First-principles data

formula & functional & computed width of the largest electronic gap close to E_F [eV] & computed gap between the highest occupied and lowest unoccupied levels [eV] \\
\hline
3R-LaCuO2 & DFT (LDA) & 2.522 & 2.522 \\